Calculated properties

amorphous TiO2 with 4.1 OH/nm², reaction [C5H6N]* + Ru(tmm)(CO)3 → [C5H6N]Ru(tmm)(CO)2* + CO (Ru(tmm)(CO)3 = tricarbonyl(trimethylenemethane)ruthenium) at a full inhibitor layer of pyridine (bound by pyridine + H* → C5H6N*; 1.4 per nm²), less one molecule per cell,, 1.46 nm² supercell, gas pressure 10 Pa | transition-state theory on ωB97M-V//r2SCAN+rVV10 (remark: not checked against measurements; a product has no bond to the surface, and might desorb; an unconfirmed saddle; one patch of a glass that a learned potential made; with estimated vibrations) | log10 of the net rate per site in s⁻¹, ignoring competing reactions (150 °C) -15.3 | log10 of the net rate per site in s⁻¹, ignoring competing reactions (250 °C) -12.6 | log10 of the net rate per site in s⁻¹, ignoring competing reactions (350 °C) -10.7
H2S adsorbed on fluorinated α-Al2O3(0001), with 15.3 bridging F per nm², coverage 0.73 per nm², intact | RPBE-D3//r2SCAN+rVV10 (remark: not checked against measurements) | adsorption energy (negative if bound) -0.17 eV
gaseous Nb(N(CH3)2)5 | PBE0-D3(BJ) | dipole moment 0.57 D | HOMO energy -5.46 eV | calculated HOMO-LUMO gap 4.81 eV | zero-point energy 1075.6 kJ/mol | standard entropy at 298 K 667 J/(mol K)
the aqueous cleavage of the B-O bond of B(OH)2-OB(OH)2 (a cluster model of B2O3) by H3PO4, 3 further explicit waters, etchant at 1 mol/L, associative path | ωB97M-V/C-PCM//B3LYP-D4 (remark: this method missed its lab check; the change with temperature is unreliable) | log10 of the Eyring rate per bond in s⁻¹ (80 °C, 1 mol/L of etchant) 4.5 | log10 of the Eyring rate per bond in s⁻¹ (160 °C, 1 mol/L of etchant) 4.0
amorphous SiO2 with 4.1 F per nm², C atom (bonded to H and 2 N) of intact adsorbed imidazole, coverage 0.69 per nm² | HSE06 ΔSCF on r2SCAN+rVV10 geometries (remark: not checked against measurements; one small patch, and a learned potential made the glass; the surface is metastable, as it has a lower form) | core-level C 1s binding-energy shift (relative to C bonded to H and 2 N in gaseous imidazole) 1.48 eV
Si(111), with one H on each top Si atom, then modified (H replaced by Cl: 0.9 per nm²), recoil ejection of Cl from the surface, kick along the outward normal to the Cl atom, which has 1 Cl-Si bond to the surface and is outermost, 1.15 nm² cell at 0 K | r2SCAN molecular dynamics (remark: not checked against measurements) | outward kinetic energy left to the Cl once it has escaped (estimated after a recoil of 4.894 eV) 0.16 eV | outward kinetic energy left to the Cl once it has escaped (estimated after a recoil of 6.123 eV) 1.57 eV
wurtzite CoO(0001) with 5.7 bridging OH per nm² (a model of cobalt's native oxide), reaction OH* + AcOH → OAc* + H2O (AcOH = acetic acid), 1.40 nm² cell, gas at 10 Pa | transition-state theory on optB88-vdW//r2SCAN+rVV10 (remark: r2SCAN+rVV10 missed its lab check on sticking probabilities; an upper limit; no saddle was found; this method nearly closes the oxide's gap; with estimated vibrations) | log10 of the net rate per site in s⁻¹, ignoring competing reactions (150 °C) 4.5 | log10 of the net rate per site in s⁻¹, ignoring competing reactions (250 °C) 4.5 | log10 of the net rate per site in s⁻¹, ignoring competing reactions (350 °C) 4.4 | log10 of the net rate per site in s⁻¹, ignoring competing reactions (450 °C) 4.4
amorphous In-Ga-Zn-O (In:Ga:Zn = 2:1:1), O atom (bonded to 2 In and 1 Ga; 3.05 Å from the defect) at interstitial H (charge +1; as a hydroxyl; nearest metals In at 2.7 Å, In at 2.7 Å, In at 2.8 Å, In at 3.2 Å and Ga at 3.4 Å) | HSE06 on r2SCAN geometries (remark: such values missed their lab check; a learned potential made the glass) | quadrupole coupling C_Q of ¹⁷O 4.29 MHz
Ir(Me-amd) adsorbed on Al/Ir-terminated IrAl(110), Me-amd: N,N'-dimethylacetamidinate | r2SCAN+rVV10//rev-vdW-DF2 (remark: the same calculation in rev-vdW-DF2 missed its lab check) | formation energy (against Ir(s), CH4(g), NH3(g) and H2(g)) 5.15 eV
an isolated pair of neutral C and Ta atoms, lowest electronic state found, relative to the separate atoms | scalar-relativistic PBE0 (remark: not checked against measurements; lacks spin-orbit coupling, which matters here) | interaction energy (1.4 Å apart) -1.510 eV | interaction energy (1.5 Å apart) -3.785 eV
zinc-blende InP [F-43m], interstitial P, charge 0, spin 1/2, about Cs symmetry, nucleus: In with 4 P at 2.45 to 2.60 Å, 2.45 Å from the atom with the most spin | DFT-HSE06 (remark: the isotropic part lacks core polarization) | isotropic ¹¹⁵In hyperfine coupling a -90.7 MHz | axial ¹¹⁵In hyperfine coupling b (A∥ = a + 2b) -4.66 MHz
amorphous Si3N4 surface with 4.3 NH2 nm⁻² and 4.3 NH nm⁻², reaction Si(nBu)(OH)3 → C4H11O3Si* + H* (by O-H scission, opening one of the surface's Si-N bonds; Si(nBu)(OH)3 = butyltrihydroxysilane), surface cell area 1.16 nm² | HSE06-D3(BJ)//r2SCAN+rVV10 (remark: r2SCAN+rVV10 missed its lab check on barriers; crowded by its periodic images; its edge-sharing tetrahedra may be unusually reactive; one patch of a glass that a learned potential made; the slab has a lower form) | activation barrier (from the adsorbed state) 1.03 eV | transition-state energy (relative to the separated reactants) -0.51 eV
reaction CH2C* → CH2* + C* on Mo/Si-terminated tetragonal MoSi2(110) | harmonic transition-state theory on RPBE//rev-vdW-DF2 | log10 of the forward rate constant in s⁻¹ (200 °C) -7.2 | log10 of the forward rate constant in s⁻¹ (300 °C) -3.6 | log10 of the forward rate constant in s⁻¹ (400 °C) -1.2 | log10 of the backward rate constant in s⁻¹ (300 °C, per site at unit coverages) 1.0
amorphous indium-zinc oxide (1:3 In:Zn), O atom (neighbours Zn at 1.98 Å (which has 4 O), In at 2.06 Å (5 O), Zn at 2.07 Å (4 O), In at 2.17 Å (5 O); 3.47 Å from the defect) at an O vacancy (charge +2; the missing O was bonded to 1 In and 3 Zn; nearest metals Zn at 1.7 Å, In at 2.0 Å, Zn at 2.6 Å, Zn at 3.1 Å and Zn at 3.2 Å), 1 eV broadening, energies calibrated against the measured ZnO peak | LAK with a full core hole on r2SCAN geometries (remark: such values missed their lab check; a learned potential made the glass) | onset of the O K-edge absorption (where the cross-section reaches 0.25 Mb) 531.35 eV | centroid of the O K-edge absorption (over 528 to 548 eV) 538.78 eV | peak energy of the O K-edge absorption (1st of 4 peaks) 534.5 eV | peak energy of the O K-edge absorption (2nd of 4 peaks) 537.2 eV | peak energy of the O K-edge absorption (3rd of 4 peaks) 542.8 eV | peak energy of the O K-edge absorption (4th of 4 peaks) 545.5 eV
bare Ru(0001), reaction Ru(chd)(CO)3 → Ru(chd)(CO)2* + CO* (Ru(chd)(CO)3 = tricarbonyl(1,3-cyclohexadiene)ruthenium) at a full inhibitor layer of acetic acid (bound by AcOH → C2H3O2* + ½ H2; 7.6 per nm²), 1.57 nm² cell, gas at 10 Pa | transition-state theory on rev-vdW-DF2//r2SCAN+rVV10 (remark: not checked against measurements; a surface atom is drawn up, over an unknown barrier; from a constrained structure, not a true saddle; the inhibitors move aside, over an unknown barrier; the top may be a constrained point on the way into the layer; with estimated vibrations) | log10 of the rate constant of the reaction from the adsorbed state in s⁻¹ (250 °C) -28.6
hexagonal BN, vacancy-hydrogen pair (v_B–H_i), at the measured lattice, charge -1, spin 1/2, about C2v symmetry, nucleus: B with 3 N at 1.39 to 1.47 Å, 1.39 Å from the atom with the most spin, mean of 2 alike | PBEsol on HSE06 geometries | isotropic ¹¹B hyperfine coupling a -4.94 MHz | axial ¹¹B hyperfine coupling b (A∥ = a + 2b) 3.08 MHz | quadrupole coupling eQVzz/h of ¹¹B 3.33 MHz | net spin on the atom (in its Voronoi cell) 0.000 electrons
amorphous HfO2 with 6.7 OH groups/nm², C atom (bonded to 3 H and C; one of 3 alike) of intact adsorbed tBuCOOH, at a coverage of 0.84/nm² | HSE06 ΔSCF on r2SCAN+rVV10 geometries (remark: its lab check passed, but had no case like this; one small patch, and a learned potential made the glass; at best metastable, as a reacted form is lower) | core-level C 1s binding energy (from the vacuum level of the adsorbate-free surface, calibrated to one measured line) 289.70 eV
O-site N in amorphous Ga-Zn mixed oxide ([Ga]:[Zn] = 2:1), O site with Ga–O bonds of 1.94 and 2.13 Å and Zn–O bonds of 1.97 and 1.98 Å before substitution | DFT-HSE06 (remark: a learned potential made the glass; not checked against measurements, and a related check on crystals missed; a single hole may be bound too weakly; one site in one model) | effective correlation energy U -0.34 eV
phosphosilicate glass with one P to eight Si (modelled as Si32P4O74), one HF molecule, at one cell's lowest site, centred 2.35 Å from the nearest atom of the undisturbed glass, closest contact H to O 1.47 Å | r2SCAN+rVV10 (remark: not checked against measurements; the glass is a bond-switching model) | solution energy (from the free gas, negative if bound) -0.81 eV | zero-point correction to the solution energy 0.07 eV
ZnO, copper interstitial, lowest-energy state along the hop path | DFT-PBEsol (remark: a rival form or path lies close; not checked against measurements) | relaxation volume (charge +1, Fermi level at the valence band top) 16.2 Å³ | relaxation volume (charge +1, Fermi level at the conduction band bottom) 17.8 Å³
free-standing ZrO2 slab (parent phase: tetragonal P42/nmc, orientation: (001), cation layers: 8), each surface loses 2 O per 26 Å² cell and gains 2 F per O lost, hkl referred to a 3.6 × 3.6 × 5.2 Å cell | r2SCAN+rVV10 (remark: not checked against measurements) | energy of the crystal that it was cut from relative to the bulk monoclinic (P21/c) phase 60.9 meV per cation
free-standing HfO2 slab (parent phase: tetragonal P42/nmc, orientation: (101), cation layers: 6), indexed with a = 3.6 Å, b = 3.6 Å, c = 5.2 Å, no adsorbates, Y-doped in the second cation layer, 2 Y on Hf sites and 1 O vacancy per 45 Å² cell | LDA on r2SCAN+rVV10 geometries (remark: the same calculation in r2SCAN+rVV10 missed its lab check; the doped film is only metastable; the doped film is only metastable with the dopants in the middle) | segregation energy from the film's middle (negative if favorable) -0.484 eV per Y
BaOs2P2 [I4/mmm, tetragonal], DFT-r2SCAN optimised crystal structure | r2SCAN + spin-orbit coupling | product ρλ of resistivity and mean free path (constant mean free path, along a) 17.7 ×10⁻¹⁶ Ω m² | product ρλ of resistivity and mean free path (constant mean free path, along c) 56.8 ×10⁻¹⁶ Ω m² | product ρλ of resistivity and mean free path (constant mean free path, from the conductivity's mean over directions) 22.9 ×10⁻¹⁶ Ω m²
α-In2Se3-structured Ga2S3 single layer, under +4% biaxial strain, relaxed from a polar initial structure, fourfold-coordinated metal at the bottom and sixfold-coordinated metal on top | DFT-r2SCAN (remark: not checked against measurements; another form is lower than the polar one) | valence band maximum relative to the vacuum above -7.348 eV | conduction band minimum relative to the vacuum above -5.537 eV